First-principles data

## monoclinic ordered In0.625Ga0.375As (Pm), In_i^{0} center, 32-atom cell, from the pure elements
HSE results
remark: doubtful: it includes the strain energy of another functional's geometry
energy of formation: 3.65 eV

## tetragonal Hf2RuSi2 (P4/mbm), (100) slab, 12.5 Å film
HSE12s results
computed VBM–CBM gap: 0.00 eV

## hexagonal Sc3ZnAl3Si2 (P-62m), (10-10) slab, 17.4 Å film
r²SCAN results
E_surf: 1.36 J/m²

## rhombohedral Ni3Se2 (R32), (0001) surface, 14.2 Å film
r²SCAN results
computed VBM–CBM gap: 0.00 eV

## monoclinic ordered Cs0.5KNa0.5AuAs (Pm)
r²SCAN results
computed VBM–CBM gap: 0.77 eV

## cubic Zr (Fm-3m), (110) slab, 14.2 Å film
PET-OMAD-S (machine-learned potential) results
E_surf: 1.74 J/m²
experimental value: Zr (α (hcp), P63/mmc): mean surface energy = 1.9 J/m²

## AgIn3Sn2S8 (R3m), Pb substituting for Sn (6-fold site), 1 in 4
HSE results
remark: doubtful: it includes the strain energy of another functional's geometry
substitution energy E_sub: -0.37 eV

## monoclinic Ca2Pd2Ge (C2/c)
MACE-MPA-0 (machine-learned potential) results
mean atomic volume: 21.6 Å³ per atom